{"compound": "an O vacancy with added F near the interface of monoclinic HfO2(001) on amorphous SiO2", "system": "2.0 Å into the amorphous SiO2 from interface 1", "method": "HSE06", "remark": "one site in one model; a nearby site is lower; a lower state of another sort isn't counted; not checked against measurements", "binding energy (positive if bound) relative to a free F atom (Fermi level at the CBM of monoclinic HfO2) [eV]": 7.00}
{"compound": "•N≡Ga3 dangling bond with an added F, near the interface of Al2SiO5 on GaN(0001)", "system": "N-face GaN(000-1)/Al2SiO5, interface no. 2, 1.2 Å on the GaN side", "method": "HSE06", "remark": "one site in one model; the site was built around H, so may be tight; a lower structure may be missing; the passivant doesn't stay bonded at the defect; the defect moves or rebonds away from this site; its depth differs with its charge; not checked against measurements", "fluorine binding energy (positive when bound, relative to the free atom) for a charge-conserving reaction at q = -1 [eV]": 3.40, "binding energy with respect to free atomic fluorine for a mid-gap Fermi level in GaN (positive means favourable) [eV]": 3.35, "E_b vs. free F atom (E_F = E_c of GaN, > 0 if bound) [eV]": 4.45}
{"compound": "C_O-F complex near the a-HfO2/a-In2O3 interface", "system": "6.4 Å into the a-In2O3 from interface 1", "method": "r2SCAN", "remark": "one site in one model; includes a wider rearrangement of the stack; an unsure charge correction; its depth differs with its charge; not checked against measurements", "fluorine binding energy (positive when bound, relative to the free atom) for a charge-conserving reaction at q = +5 [eV]": 6.67}
{"compound": "two-Si-coordinated N dangling bond with extra F near the interface of Si3N4 and the polar faces of Al0.25Ga0.75N", "system": "interface 2 between Al0.25Ga0.75N (N face, (000-1)) and amorphous Si3N4, 4.6 Å into the Si3N4", "method": "HISS", "remark": "one site in one model; the site was built around H, so may be tight; a lower structure may be missing; a nearby site is lower; a lower state of another sort isn't counted; not checked against measurements", "fluorine binding energy (positive when bound, relative to the free atom) for a charge-conserving reaction at q = 0 [eV]": 2.37}
{"compound": "an O vacancy with added F near the interface of SiO2 on the polar faces of 4H-SiC (model 3)", "system": "0.8 Å into the amorphous SiO2 from interface 1, the Si face, (0001), of 4H-SiC against SiO2", "method": "r2SCAN", "remark": "one site in one model; the carrier is trapped on other atoms nearby; the passivant doesn't stay bonded at the defect; not checked against measurements", "fluorine binding energy (positive when bound, relative to the free atom) for a charge-conserving reaction at q = -1 [eV]": 5.73}
{"compound": "an As dangling bond (backed by two Ga) with added F near the interface of Al2O3 on As-terminated GaAs(001)", "system": "0.7 Å into the GaAs from interface 1, the upper As-terminated (001) face of GaAs against Al2O3", "method": "HISS", "remark": "one site in one model; the site was built around H, so may be tight; a lower structure may be missing; the passivant doesn't stay bonded at the defect; the defect moves or rebonds away from this site; not checked against measurements", "fluorine binding energy (positive when bound, relative to the free atom) for a charge-conserving reaction at q = 0 [eV]": 6.00, "F binding energy E_b (free-atom reference, E_F at the GaAs VBM, positive = bound) [eV]": 4.79, "binding energy with respect to free atomic fluorine for a mid-gap Fermi level in GaAs (positive means favourable) [eV]": 5.60, "E_b vs. free F atom (E_F = E_c of GaAs, > 0 if bound) [eV]": 5.23}
{"compound": "an O vacancy with added F near the interface of Al2O3 on GaN(0001)", "system": "1.1 Å into the amorphous Al2O3 from interface 2, the N face, (000-1), of GaN against Al2O3", "method": "HSE06", "remark": "one site in one model; the defect moves or rebonds away from this site; not checked against measurements", "binding energy with respect to free atomic fluorine for a mid-gap Fermi level in GaN (positive means favourable) [eV]": 6.71, "E_b vs. free F atom (E_F = E_c of GaN, > 0 if bound) [eV]": 5.11}
{"compound": "Si dangling bond (backed by three Si) with added F near the interface of SiO2 on Si0.75Ge0.25(001) strained to Si", "system": "at a depth of 0.8 Å in the Si0.75Ge0.25 from interface 2", "method": "HISS", "remark": "one site in one model; the site was built around H, so may be tight; a lower structure may be missing; not checked against measurements", "fluorine binding energy (positive when bound, relative to the free atom) for a charge-conserving reaction at q = 0 [eV]": 5.62, "F binding energy E_b (free-atom reference, E_F at the Si0.75Ge0.25 VBM, positive = bound) [eV]": 5.62, "binding energy with respect to free atomic fluorine for a mid-gap Fermi level in Si0.75Ge0.25 (positive means favourable) [eV]": 5.62, "E_b vs. free F atom (E_F = E_c of Si0.75Ge0.25, > 0 if bound) [eV]": 5.44}